Simulation summary

| formula | space group | system | theory | DOS within ~0.4 eV of E_F [states/eV per atom] |
|---|---|---|---|---|
| monoclinic Ca2Pt2In3Sn | Cm | Zn-on-In substitution (Zn_{In}) (next to 5 Ca, 3 In, 3 Pt and 1 Sn), 16.7% Zn doping | r²SCAN | 0.367 |
| tetragonal Mg2Pt9Sb | P4/mmm | - | r²SCAN | 0.591 |